Calculated properties

formula, symmetry, system, theory, result
2H-WS2, P63/mmc, +3% biaxial strain in the (0001) plane, GFN1-xTB (tight binding), frequency of the lowest Γ-point optical mode (negative values denote imaginary frequencies) 22.23 cm^-1
orthorhombic BN, Fmm2, -, GFN1-xTB (tight binding), frequency of the lowest Γ-point optical mode (negative values denote imaginary frequencies) 635.3 cm^-1
ZrS2, -, "sheet, +0.75% uniaxial strain along a shortest lattice vector", WC, frequency of the lowest Γ-point optical mode (negative values denote imaginary frequencies) 151.5 cm^-1
trigonal CdMgS2, P3m1, in the MgCdSe2 lattice, PBE, frequency of the lowest Γ-point optical mode (negative values denote imaginary frequencies) 71.41 cm^-1; mean electronic dielectric constant ε_∞ 5.055; static refractive index n(0) averaged over directions 2.248
orthorhombic HgSrPBr, Pmm2, +2% uniaxial deformation along [001], PBE, frequency of the lowest Γ-point optical mode (negative values denote imaginary frequencies) 33.18 cm^-1
tetragonal TiLaO2S, P4/mmm, -, PBEsol, frequency of the lowest Γ-point optical mode (negative values denote imaginary frequencies) -124.9 cm^-1
MoSe2, -, 2D slab, TPSS, frequency of the lowest Γ-point optical mode (negative values denote imaginary frequencies) 165.1 cm^-1
trigonal Ge3C, P3m1, -, GFN1-xTB (tight binding), frequency of the lowest Γ-point optical mode (negative values denote imaginary frequencies) -461.2 cm^-1
orthorhombic GeSi5, Imm2, +3% uniaxial deformation along [001], CHGNet 0.3.0 (machine-learned potential), frequency of the lowest Γ-point optical mode (negative values denote imaginary frequencies) 93.73 cm^-1
tetragonal CdHf2, I4/mmm, -, RPBE, frequency of the lowest Γ-point optical mode (negative values denote imaginary frequencies) 79.79 cm^-1
tetragonal CoBe3O4, I-42m, -, PET-OMat-S (machine-learned potential), frequency of the lowest Γ-point optical mode (negative values denote imaginary frequencies) 250.8 cm^-1
tetragonal NbTiC2, P4/mmm, -, PBEsol, frequency of the lowest Γ-point optical mode (negative values denote imaginary frequencies) 264.0 cm^-1
orthorhombic PTaO4, Cmmm, -, PBEsol, frequency of the lowest Γ-point optical mode (negative values denote imaginary frequencies) 123.0 cm^-1
cubic Ga4N, Pm-3m, -, LDA, frequency of the lowest Γ-point optical mode (negative values denote imaginary frequencies) -129.5 cm^-1
wurtzite SiC, -, "under biaxial strain of +1.5% in the (0001) plane, other dimensions fixed", PET-OMat-S (machine-learned potential), frequency of the lowest Γ-point optical mode (negative values denote imaginary frequencies) 257.9 cm^-1
cubic TiPbO3, -, -, PBEsol, frequency of the lowest Γ-point optical mode (negative values denote imaginary frequencies) -150.1 cm^-1
tetragonal In3AsSb2, I-4m2, biaxially strained by +2.25% in the (001) plane, PBE, frequency of the lowest Γ-point optical mode (negative values denote imaginary frequencies) 40.20 cm^-1
rhombohedral NbVCO, R3m, -, PBE, frequency of the lowest Γ-point optical mode (negative values denote imaginary frequencies) 200.9 cm^-1
Ga, Cmce, at 8 GPa, LDA, frequency of the lowest Γ-point optical mode (negative values denote imaginary frequencies) 85.31 cm^-1
monoclinic In8N7P, Cm, -, SevenNet-l3i5 (machine-learned potential), frequency of the lowest Γ-point optical mode (negative values denote imaginary frequencies) 50.46 cm^-1
monoclinic SnGe6SeTe6, Cm, -, PET-OMat-S (machine-learned potential), frequency of the lowest Γ-point optical mode (negative values denote imaginary frequencies) 28.69 cm^-1
tetragonal ZnCdTe2, P-4m2, biaxially strained by -2% in the (001) plane, PBE, frequency of the lowest Γ-point optical mode (negative values denote imaginary frequencies) 43.70 cm^-1
orthorhombic SiGe, Pmm2, -, PET-MAD-S 1.6 (machine-learned potential), frequency of the lowest Γ-point optical mode (negative values denote imaginary frequencies) 80.54 cm^-1
monoclinic AlLuLa2O6, C2/m, -, MACE-MPA-0+D3(BJ) (machine-learned potential), frequency of the lowest Γ-point optical mode (negative values denote imaginary frequencies) 86.15 cm^-1